First-principles data

Formula	Symmetry	System	Theory	Result	measured
BaZnSb2	I4/mmm	-	r2SCAN meta-GGA	density 6.093 g/cm³; mean distance to the nearest neighbour 3.061 Å; lattice constant a 4.469 Å; lattice constant c 24.35 Å; mean distance from the Sb site to its first shell of neighbours 3.169 Å	density = 6.12 g/cm³ (SrZnBi2 type, single crystal, X-ray density, X-ray diffraction), a = 4.584, c = 23.05 Å (SrZnBi2 type, single crystal, X-ray diffraction)
BaPd2As2	C2/m	at 3 GPa	r2SCAN meta-GGA	density 8.087 g/cm³; mean distance to the nearest neighbour 2.725 Å	-
Ni5Si	C2/m	-	r2SCAN meta-GGA	density 8.509 g/cm³; mean distance to the nearest neighbour 2.426 Å; lattice constant a 7.688 Å; lattice constant b 3.503 Å; lattice constant c 4.890 Å; β of the conventional cell 107.6 °	-
RuOsK2F12	C2	-	DFT (PBEsol)	density 3.317 g/cm³; mean distance to the nearest neighbour 1.976 Å; lattice constant a 12.25 Å; lattice constant b 9.655 Å; lattice constant c 5.689 Å; β of the conventional cell 117.2 °	-